According to r2SCAN, Rh at the Σ5 (310)/[001] symmetric tilt GB in body-centred cubic Mo (1 solute atom per 0.78 nm²) (remark: not checked against measurements) has a segregation energy to the free surface, referenced to a substitutional solute in bulk Mo, most favourable site on either fracture surface (negative favours segregation) of -1.52 eV.